Calculated properties

* ZnSiPSb (Cc): r2SCAN average volume per atom 22.8 Å^3/atom
* Cu₂ScAlO₄ (R-3m), (2,2) superlattice: LDA formation enthalpy -2.45 eV/atom
* LuScNAs (P2/m), 1 + 1 superlattice: OFR2 calculated band-gap energy 0.00 eV
* V₅Cr (Cmmm): r2SCAN formation enthalpy 0.02 eV/atom
* CdI2-type ZrTe₂: r2SCAN+D3(BJ) DOS near E_F (about ±0.4 eV) 0.259 states/eV per atom
* IrSeF (P3m1): rev-vdW-DF2 average volume per atom 16.7 Å^3/atom
* Cs2BiSbTe4 (Pm), 1 + 1 superlattice: PBEsol+D3(BJ) (remark: doubtful) harmonic mean of the directional hole effective masses 1.131 m_e
* NaLiTa₂O₆ (R3), (1,1) superlattice: PBEsol harmonic mean of the directional hole effective masses 2.446 m_e, shear modulus (VRH average) 79.33 GPa, Young's modulus E in the Hill approximation 194.6 GPa, maximum zone-centre vibrational frequency of the computational cell 923.0 cm-1, ν_H 0.227, polycrystalline P-wave velocity 5.597 km s⁻¹